Computed values

| Formula | System | Method | Remark | Reaction energy per molecule (from the uncoated surface and the gas, negative if favourable) [eV] | Reaction energy per area (from the uncoated surface and the gas, negative if favourable) [eV/nm²] |
|---|---|---|---|---|---|
| bare Al(111) | ordered monolayer of the thiol C10H5F17S (R-SH → RS* + ½ H2, R = 1H,1H,2H,2H-perfluorodecyl), 2.9 molecules per nm², 1 per cell | rev-vdW-DF2 | not checked against measurements; a thicker slab binds a little more weakly | -1.76 | -5.1 |